Calculated properties

compound, symmetry, system, observed, method, remark, result
tetragonal BeLi2O2, P42/nmc, -, -, DFT-r2SCAN, -, volume 7.4 Å³ per atom
monoclinic Cr5La5O14(25-1) slab, C2/c, -, -, r2SCAN+U, may be polar, surface energy 1.46 J/m²
rhombohedral TiKO2, R-3m, -, -, DFT-r2SCAN, -, formation energy -2.59 eV per atom
alpha-germanium monosulfide, -, -, formation enthalpy -69 kJ/mol (orthorhombic), r2SCAN+rVV10, -, formation energy -0.28 eV per atom
NiSnO3, R-3, start: HSE06, -, G0W0 from HSE06, -, band gap by G0W0 from HSE06 4.08 eV; least direct gap within one spin by G0W0 from HSE06 4.15 eV; splitting of the conduction edge between the spins by G0W0 from HSE06 0.00 eV; splitting of the valence edge between the spins by G0W0 from HSE06 0.00 eV
tetragonal Ga14Fe3La2, I4mm, -, -, DFT-r2SCAN, -, density 6.88 g/cm³; energy above competing phases 4 meV/atom; cohesive energy 3.59 eV/atom; states at Fermi level 0.32 per eV per atom
Ca3Ag4Au3, Pnma, -, -, DFT-r2SCAN, -, formation energy -0.48 eV per atom
tetragonal IrFe3Ba2As4, P4/nmm, -, -, r2SCAN+DMFT at 600 K with a fixed double counting, -, "magnetic ions' share of the states at the poorer edge of the gap by DMFT, taken as 0 if there is no gap or a wide band sets it 0.00 %"
rhombohedral Na9Fe4Mo5O28P, R3m, -, -, r2SCAN+U, -, largest atomic moment 3.84 μB; magnetisation 0.00 T; lead of parallel spins over the best other order -211 meV per magnetic atom
tetragonal NbZnF6, I4/m, -, -, DFT-r2SCAN, -, density 4.10 g/cm³; energy above competing phases 34 meV/atom; cohesive energy 4.63 eV/atom
monoclinic WHf2O7, P21/c, -, -, r2SCAN+rVV10, -, volume 11.8 Å³ per atom
rock salt barium sulphide, -, -, -, DFT-r2SCAN, -, net magnetic moment 0.00 μB per atom
orthorhombic PtBaAs2O5, Pnma, -, -, DFT-r2SCAN, -, formation energy -1.71 eV per atom
L21 AlTaFe2(111) slab, -, spin polarisation off, -, DFT-r2SCAN, may be polar, surface energy 3.82 J/m²
hexagonal Re3MoC2, P-6m2, -, -, DFT-r2SCAN, -, density 16.01 g/cm³; cohesive energy 7.21 eV/atom; states at Fermi level 0.319 per eV per atom
rhombohedral VTi2NaN4, R-3m, "double counting: fixed, bands: r2scan, kelvin: 600", -, r2SCAN+DMFT at 600 K with a fixed double counting, -, "magnetic ions' share of the states at the poorer edge of the gap by DMFT, taken as 0 if there is no gap or a wide band sets it 0.00 %"